Calculated properties

| Formula | Space group | Method | Remark | ΔE_f [eV per atom] |
|---|---|---|---|---|
| Mg4SiGe3N8 | P1, triclinic | SevenNet-l3i5+D3(BJ) (machine-learned potential) | - | -0.9 |
| ZrSnGeSiO8 | Pm, monoclinic | PBEsol | - | -2.4 |
| TiBiAlRuO6 | R3, rhombohedral | optB88-vdW | doubtful: it includes the strain energy of another functional's geometry | -2.2 |
| TiCu2Al | P4mm, tetragonal | PET-OMAD-S (machine-learned potential) | - | -0.2 |